First-principles data

Au5InGe in P4/mmm, #123, neutral indium-site vacancy (VIn), 28-atom cell by HSE06 hybrid DFT -> density of states within about 0.4 eV of the Fermi energy 0.297 states/eV per atom
W2PtPd3, (110)-oriented film, about 9 Å thick (on the ordered crystal's own axes), with Cu for the outermost Pd by HSE06 hybrid DFT -> density of states within about 0.2 eV of the Fermi energy 0.352 states/eV per atom
GeSiO4 in Cmmm, (010) surface, 6.1 Å film by r2SCAN+D3(BJ)-ATM -> electron affinity 4.96 eV
BeHg5Te6 in Cm, #8, (010) slab, 6.7 Å film by r2SCAN meta-GGA -> ionization potential (IP) 5.22 eV
pyrochlore-type indium pyrosilicate, substitutional selenium on the indium site (SeIn), 1 in 8 by HISS -> calculated largest E_g near the Fermi energy 2.885 eV, calculated E_gap (HOMO-LUMO) 2.885 eV, total spin magnetic moment of the cell 1 Bohr magnetons, highest spin moment of any atom 0.300 Bohr magnetons
ZnAl2SnN4 in Pm, #6, substitutional bismuth on the tin site (BiSn), 1 in 4 by MACE-MPA-0 (machine-learned potential) -> substitutional energy 2.16 eV
Sr2CaBN3 in P4/mmm, (110) surface, 7.8 Å film by DFT (PBEsol) -> ionization potential (IP) 2.83 eV
GaB2P2Sb in P3m1, #156, substitutional arsenic on the phosphorus site (AsP) (next to 3 B and 1 Ga), 1 in 8 by r2SCAN meta-GGA -> substitutional energy 0.01 eV